* gaseous Ti(OMe)4(SMe2), name: (dimethyl sulfide)tetramethoxotitanium: r2SCAN-D4//ωB97X-D3(BJ) (remark: not checked against measurements) vertical ionisation energy (VIE) 7.99 eV, IE_ad 7.37 eV, adiabatic EA 0.13 eV, first VDE of the corresponding monoanion 0.70 eV
* gaseous NiBr2, name: nickel dibromide: r2SCAN-D4//ωB97X-D3(BJ) (remark: not checked against measurements; this method's vertical and adiabatic electronic energies are in an impossible order, so at least one is poor) vertical ionisation energy (VIE) 10.13 eV
* gaseous LaCl2(NEt2), name: dichloro(diethylamido)lanthanum: r2SCAN-D4//ωB97X-D3(BJ) (remark: not checked against measurements) vertical ionisation energy (VIE) 7.98 eV, IE_ad 7.20 eV, vertical first electron affinity 0.94 eV, adiabatic EA 1.01 eV, first VDE of the corresponding monoanion 1.10 eV
* gaseous GeHEt3, name: triethylgermane: CCSD(T)//ωB97X-D3(BJ) (remark: not checked against measurements) vertical ionisation energy (VIE) 9.67 eV, IE_ad 8.75 eV
* gaseous Cr(CO)4(PF3), name: tetracarbonyl(trifluorophosphine)chromium: ωB97M-V//ωB97X-D3(BJ) (remark: not checked against measurements) vertical ionisation energy (VIE) 8.12 eV, vertical first electron affinity 1.79 eV, adiabatic EA 2.15 eV, first VDE of the corresponding monoanion 2.53 eV
* gaseous Y(NH2)(OEt)2, name: amidodiethoxoyttrium: r2SCAN-D4//ωB97X-D3(BJ) (remark: not checked against measurements) vertical ionisation energy (VIE) 8.02 eV, IE_ad 7.70 eV, vertical first electron affinity 0.29 eV, adiabatic EA 0.50 eV, first VDE of the corresponding monoanion 0.63 eV
* gaseous CrCp(OH), name: (cyclopentadienyl)(hydroxo)chromium: CCSD(T)//ωB97X-D3(BJ) (remark: not checked against measurements) vertical ionisation energy (VIE) 6.93 eV, IE_ad 6.41 eV, adiabatic EA 0.53 eV, first VDE of the corresponding monoanion 1.23 eV
* gaseous PdF(hfac), name: fluoro(hexafluoroacetylacetonato)palladium: B2GP-PLYP-D3(BJ)//ωB97X-D3(BJ) (remark: not checked against measurements; spin-contaminated) vertical ionisation energy (VIE) 10.49 eV, IE_ad 10.09 eV
* gaseous LaCl2(NHtBu), name: (tert-butylamido)dichlorolanthanum: r2SCAN-D4//ωB97X-D3(BJ) (remark: not checked against measurements) vertical ionisation energy (VIE) 8.33 eV, adiabatic ionisation energy to the rearranged cation 7.60 eV, vertical first electron affinity 0.95 eV, adiabatic EA 1.03 eV, first VDE of the corresponding monoanion 1.11 eV
* gaseous PtCp2, name: bis(cyclopentadienyl)platinum: PBE0-D3(BJ)//ωB97X-D3(BJ) (remark: not checked against measurements) vertical ionisation energy (VIE) 6.65 eV, vertical first electron affinity 0.18 eV, adiabatic EA (anion rearranges during geometry optimization) 1.16 eV, vertical electron detachment energy of the rearranged anion 1.80 eV
* gaseous MgCp2, name: bis(cyclopentadienyl)magnesium: CCSD(T)//ωB97X-D3(BJ) (remark: not checked against measurements) vertical ionisation energy (VIE) 8.23 eV, IE_ad 8.02 eV
* gaseous NbF5(thf), name: pentafluoro(tetrahydrofuran)niobium: ωB97M-V//ωB97X-D3(BJ) (remark: not checked against measurements) vertical ionisation energy (VIE) 11.20 eV, ionization energy (adiabatic, cation in loosely held pieces) 10.08 eV, vertical first electron affinity 0.54 eV, adiabatic EA 1.41 eV, first VDE of the corresponding monoanion 2.22 eV
* gaseous MgCp(iPr), name: (cyclopentadienyl)(isopropyl)magnesium: CCSD(T)//ωB97X-D3(BJ) (remark: not checked against measurements) vertical ionisation energy (VIE) 8.08 eV, IE_ad 7.33 eV
* gaseous Pd(OH)(Me-amd), name: (N,N'-dimethylacetamidinato)(hydroxo)palladium: PBE0-D3(BJ)//ωB97X-D3(BJ) (remark: not checked against measurements) vertical ionisation energy (VIE) 7.82 eV, IE_ad 7.40 eV, vertical first electron affinity 0.54 eV, adiabatic EA 1.28 eV, first VDE of the corresponding monoanion 2.29 eV
* gaseous FeCp(OH), name: (cyclopentadienyl)(hydroxo)iron: CCSD(T)//ωB97X-D3(BJ) (remark: not checked against measurements) vertical ionisation energy (VIE) 8.18 eV
* gaseous SbH(NEtMe)2, name: bis(ethylmethylamido)hydridoantimony: r2SCAN-D4//ωB97X-D3(BJ) (remark: not checked against measurements) vertical ionisation energy (VIE) 7.05 eV, IE_ad 6.84 eV
* gaseous Hf(MeCp)Me, name: methyl(methylcyclopentadienyl)hafnium: CCSD(T)//ωB97X-D3(BJ) (remark: not checked against measurements) vertical ionisation energy (VIE) 6.30 eV, IE_ad 5.97 eV, vertical first electron affinity 0.51 eV, adiabatic EA 0.57 eV, first VDE of the corresponding monoanion 0.57 eV
* gaseous TeH(NHtBu), name: (tert-butylamido)hydridotellurium: CCSD(T)//ωB97X-D3(BJ) (remark: not checked against measurements) vertical ionisation energy (VIE) 8.30 eV, adiabatic electron affinity (AEA) with the anion as a loose complex of fragments 0.47 eV, anion VDE (anion is a weakly bound complex of fragments) 2.41 eV
* gaseous La(OH)(OEt)2, name: diethoxo(hydroxo)lanthanum: CCSD(T)//ωB97X-D3(BJ) (remark: not checked against measurements) vertical ionisation energy (VIE) 9.28 eV, IE_ad 8.34 eV, vertical first electron affinity 0.36 eV, adiabatic EA 0.45 eV, first VDE of the corresponding monoanion 0.58 eV
* gaseous TeMe(NiPr2), name: (diisopropylamido)(methyl)tellurium: PBE0-D3(BJ)//ωB97X-D3(BJ) (remark: not checked against measurements) vertical ionisation energy (VIE) 7.46 eV, adiabatic electron affinity (AEA) with the anion as a loose complex of fragments 0.41 eV, anion VDE (anion is a weakly bound complex of fragments) 1.95 eV
* gaseous BBr3(thf), name: tribromo(tetrahydrofuran)boron: CCSD(T)//ωB97X-D3(BJ) (remark: not checked against measurements) vertical ionisation energy (VIE) 9.42 eV, IE_ad 8.97 eV, adiabatic electron affinity (AEA) with the anion as a loose complex of fragments 0.38 eV, anion VDE (anion is a weakly bound complex of fragments) 2.06 eV
* gaseous Hf(NMe2)3(OAc), name: (acetato)tris(dimethylamido)hafnium: r2SCAN-D4//ωB97X-D3(BJ) (remark: not checked against measurements) vertical ionisation energy (VIE) 6.84 eV, IE_ad 6.47 eV
* gaseous Si(nBu)F3, name: butyltrifluorosilane: CCSD(T)//ωB97X-D3(BJ) (remark: not checked against measurements) vertical ionisation energy (VIE) 11.53 eV, IE_ad 10.39 eV
* gaseous Nb(tBu)F4, name: (tert-butyl)tetrafluoroniobium: ωB97M-V//ωB97X-D3(BJ) (remark: not checked against measurements) vertical ionisation energy (VIE) 9.98 eV, vertical first electron affinity 1.12 eV, adiabatic EA 1.73 eV, first VDE of the corresponding monoanion 2.20 eV